Simulation summary

## low-density amorphous InGaZnO4 (5.53 g/cm³), Zn atom (neighbours O at 1.84, 1.93 and 1.95 Å; nearest metal In at 3.05 Å; 2.24 Å from the defect) at an O vacancy (charge +2; the missing O was bonded to 2 In, 1 Ga and 1 Zn; nearest metals Zn at 2.2 Å, In at 2.5 Å, In at 2.6 Å, Ga at 3.0 Å and Ga at 3.3 Å)
HSE06 on r2SCAN geometries results
remark: such values missed their lab check; a learned potential made the glass; includes a lasting rearrangement of the glass
⁶⁷Zn quadrupolar coupling constant C_Q: 48.5 MHz
asymmetry ηQ of the quadrupole coupling tensor: 0.64